DFT results

| Compound | Symmetry | Case | Method | Remark | Result | experiment |
|---|---|---|---|---|---|---|
| GdAl(BO<sub>3</sub>)<sub>2</sub> | Ibam | temperature: 300 | Boltzmann equation in the hybrid HSE06 | without scattering by spins | orientationally averaged κ<sub>ph</sub> at T = 300 K from the BTE with HSE06 force constants 4.86 W/m-K; lattice thermal conductivity along the least conductive direction at 300 K (BTE, HSE06) 3.99 W/m-K; κ<sub>L</sub> anisotropy (max/min) at 300 K from the HSE06 phonon BTE 1.34 | - |
| 4H-ZnS | - | temperature: 300 | Boltzmann equation in the hybrid HSE06 | - | orientationally averaged κ<sub>ph</sub> at T = 300 K from the BTE with HSE06 force constants 30.16 W/m-K; κ<sub>L</sub> along the lowest-κ<sub>L</sub> direction (HSE06, 300 K) 29.3 W/m-K; κ<sub>L</sub> anisotropy (max/min) at 300 K from the HSE06 phonon BTE 1.05; mean ratio of phonon linewidth to phonon frequency at 300 K from the Boltzmann equation with HSE06 force constants 1.90 %; ratio of coherences' conductivity κ<sub>C</sub> to total lattice thermal conductivity at 300 K (Boltzmann equation, HSE06) 1.00 % | ZnS (zincblende, F-43m): thermal conductivity 0.264 W/(cm K) (273 K) |
| ordered Al<sub>2</sub>Ge<sub>0.5</sub>Si<sub>0.5</sub>As<sub>2</sub> | R3m | temperature: 300 | Boltzmann equation in the hybrid HSE06 | - | orientationally averaged κ<sub>ph</sub> at T = 300 K from the BTE with HSE06 force constants 74.60 W/m-K; lattice thermal conductivity along the least conductive direction at 300 K (BTE, HSE06) 59.08 W/m-K; κ<sub>L</sub> anisotropy (max/min) at 300 K from the HSE06 phonon BTE 1.39; mean ratio of phonon linewidth to phonon frequency at 300 K from the Boltzmann equation with HSE06 force constants 0.23 % | - |
| rutile SnO<sub>2</sub> | - | temperature: 300 | Boltzmann equation in the hybrid HSE06 | - | orientationally averaged κ<sub>ph</sub> at T = 300 K from the BTE with HSE06 force constants 46.83 W/m-K; lattice thermal conductivity along the least conductive direction at 300 K (BTE, HSE06) 39.68 W/m-K; κ<sub>L</sub> anisotropy (max/min) at 300 K from the HSE06 phonon BTE 1.54; mean ratio of phonon linewidth to phonon frequency at 300 K from the Boltzmann equation with HSE06 force constants 0.69 %; ratio of coherences' conductivity κ<sub>C</sub> to total lattice thermal conductivity at 300 K (Boltzmann equation, HSE06) 0.36 % | thermal conductivity 0.302 W/(cm K), or 30.2 W/(m K) (ceramic, 310.5 K, 98 wt% SnO2, bulk density 6.56 g/cm3) |
| KMgAs | P4/nmm | temperature: 300 | Boltzmann equation in the hybrid HSE06 | - | orientationally averaged κ<sub>ph</sub> at T = 300 K from the BTE with HSE06 force constants 4.24 W/m-K; lattice thermal conductivity along the least conductive direction at 300 K (BTE, HSE06) 1.80 W/m-K; κ<sub>L</sub> anisotropy (max/min) at 300 K from the HSE06 phonon BTE 3.04; mean ratio of phonon linewidth to phonon frequency at 300 K from the Boltzmann equation with HSE06 force constants 1.44 %; ratio of coherences' conductivity κ<sub>C</sub> to total lattice thermal conductivity at 300 K (Boltzmann equation, HSE06) 1.95 % | - |
| KCaVO<sub>4</sub> | P2<sub>1</sub>/c | temperature: 300 | Boltzmann equation in the hybrid HSE06 | - | orientationally averaged κ<sub>ph</sub> at T = 300 K from the BTE with HSE06 force constants 0.82 W/m-K; lattice thermal conductivity along the least conductive direction at 300 K (BTE, HSE06) 0.76 W/m-K; κ<sub>L</sub> anisotropy (max/min) at 300 K from the HSE06 phonon BTE 1.22; mean ratio of phonon linewidth to phonon frequency at 300 K from the Boltzmann equation with HSE06 force constants 7.42 %; ratio of coherences' conductivity κ<sub>C</sub> to total lattice thermal conductivity at 300 K (Boltzmann equation, HSE06) 44.61 % | - |
| Be<sub>2</sub>SiO<sub>4</sub> | R-3 | temperature: 300 | Boltzmann equation in the hybrid HSE06 | - | orientationally averaged κ<sub>ph</sub> at T = 300 K from the BTE with HSE06 force constants 61.64 W/m-K; lattice thermal conductivity along the least conductive direction at 300 K (BTE, HSE06) 51.81 W/m-K; κ<sub>L</sub> anisotropy (max/min) at 300 K from the HSE06 phonon BTE 1.57; mean ratio of phonon linewidth to phonon frequency at 300 K from the Boltzmann equation with HSE06 force constants 0.31 %; ratio of coherences' conductivity κ<sub>C</sub> to total lattice thermal conductivity at 300 K (Boltzmann equation, HSE06) 1.36 % | - |
| Sr<sub>2</sub>Al<sub>2</sub>TiGeO<sub>6</sub>(BO<sub>3</sub>)<sub>2</sub> | P-3 | temperature: 300 | Boltzmann equation in the hybrid HSE06 | - | orientationally averaged κ<sub>ph</sub> at T = 300 K from the BTE with HSE06 force constants 6.00 W/m-K; κ<sub>L</sub> along the lowest-κ<sub>L</sub> direction (HSE06, 300 K) 2.75 W/m-K; κ<sub>L</sub>,max/κ<sub>L</sub>,min (HSE06, 300 K) 2.8; mode-averaged phonon linewidth normalized by frequency at 300 K with the HSE06 hybrid functional 1.7 %; ratio of coherences' conductivity κ<sub>C</sub> to total lattice thermal conductivity at 300 K (Boltzmann equation, HSE06) 7.93 % | - |
| LaFe3IrSb12 | R-3 | temperature: 300 | Boltzmann equation in the hybrid HSE06 | - | orientationally averaged κ<sub>ph</sub> at T = 300 K from the BTE with HSE06 force constants 1.81 W/m-K; lattice thermal conductivity along the least conductive direction at 300 K (BTE, HSE06) 1.78 W/m-K; κ<sub>L</sub> anisotropy (max/min) at 300 K from the HSE06 phonon BTE 1.06; mean ratio of phonon linewidth to phonon frequency at 300 K from the Boltzmann equation with HSE06 force constants 1.28 %; ratio of coherences' conductivity κ<sub>C</sub> to total lattice thermal conductivity at 300 K (Boltzmann equation, HSE06) 10.26 % | - |
| NiPtS2Br2 | P-3m1 | temperature: 300 | Boltzmann equation in the hybrid HSE06+D3 | without scattering by spins | orientationally averaged κ<sub>ph</sub> at T = 300 K from the BTE with HSE06 force constants 28.08 W/m-K; lattice thermal conductivity along the least conductive direction at 300 K (BTE, HSE06) 1.25 W/m-K; κ<sub>L</sub> anisotropy (max/min) at 300 K from the HSE06 phonon BTE 33.26 | - |
| Be<sub>3</sub>CoSe<sub>4</sub> | P-43m | temperature: 300 | Boltzmann equation in the hybrid HSE06 | without scattering by spins | orientationally averaged κ<sub>ph</sub> at T = 300 K from the BTE with HSE06 force constants 39.36 W/m-K; lattice thermal conductivity along the least conductive direction at 300 K (BTE, HSE06) 39.36 W/m-K; κ<sub>L</sub> anisotropy (max/min) at 300 K from the HSE06 phonon BTE 1.00 | - |
| RbZnIn2P3 | Ama2 | temperature: 300 | Boltzmann equation in the hybrid HSE06 | - | orientationally averaged κ<sub>ph</sub> at T = 300 K from the BTE with HSE06 force constants 1.26 W/m-K; lattice thermal conductivity along the least conductive direction at 300 K (BTE, HSE06) 1.09 W/m-K; κ<sub>L</sub> anisotropy (max/min) at 300 K from the HSE06 phonon BTE 1.40; mode-averaged phonon linewidth normalized by frequency at 300 K with the HSE06 hybrid functional 3.6 %; ratio of coherences' conductivity κ<sub>C</sub> to total lattice thermal conductivity at 300 K (Boltzmann equation, HSE06) 15.41 % | - |
| PbBiMnO<sub>4</sub> | P2<sub>1</sub>/c | temperature: 300 | Boltzmann equation in the hybrid HSE06 | without scattering by spins | orientationally averaged κ<sub>ph</sub> at T = 300 K from the BTE with HSE06 force constants 0.98 W/m-K; lattice thermal conductivity along the least conductive direction at 300 K (BTE, HSE06) 0.63 W/m-K; κ<sub>L</sub> anisotropy (max/min) at 300 K from the HSE06 phonon BTE 2.55 | - |
| Cu<sub>3</sub>O<sub>4</sub> | P4/m | temperature: 300 | Boltzmann equation in the hybrid HSE06 | without scattering by spins, k-mesh untested | orientationally averaged κ<sub>ph</sub> at T = 300 K from the BTE with HSE06 force constants 56.15 W/m-K; κ<sub>L</sub> along the lowest-κ<sub>L</sub> direction (HSE06, 300 K) 15.62 W/m-K; κ<sub>L</sub>,max/κ<sub>L</sub>,min (HSE06, 300 K) 8.8 | - |
| Si<sub>2</sub>ON<sub>2</sub> | Aea2 | temperature: 300 | Boltzmann equation in the hybrid HSE06 | - | orientationally averaged κ<sub>ph</sub> at T = 300 K from the BTE with HSE06 force constants 72.70 W/m-K; κ<sub>L</sub> along the lowest-κ<sub>L</sub> direction (HSE06, 300 K) 61.2 W/m-K; κ<sub>L</sub> anisotropy (max/min) at 300 K from the HSE06 phonon BTE 1.34; mean ratio of phonon linewidth to phonon frequency at 300 K from the Boltzmann equation with HSE06 force constants 0.39 %; ratio of coherences' conductivity κ<sub>C</sub> to total lattice thermal conductivity at 300 K (Boltzmann equation, HSE06) 0.45 % | - |
| LiBeP | P6<sub>3</sub>mc | temperature: 300, grain: 20 | Boltzmann equation in the hybrid HSE06 | - | orientationally averaged κ<sub>ph</sub> at T = 300 K from the BTE with HSE06 force constants 13.26 W/m-K; lattice thermal conductivity along the least conductive direction at 300 K (BTE, HSE06) 13.25 W/m-K; κ<sub>L</sub> anisotropy (max/min) at 300 K from the HSE06 phonon BTE 1.00; mean ratio of phonon linewidth to phonon frequency at 300 K from the Boltzmann equation with HSE06 force constants 1.35 %; ratio of coherences' conductivity κ<sub>C</sub> to total lattice thermal conductivity at 300 K (Boltzmann equation, HSE06) 2.07 %; directionally averaged HSE06 κ<sub>L</sub> at 300 K with 20 nm grains 6.5 W/m-K | - |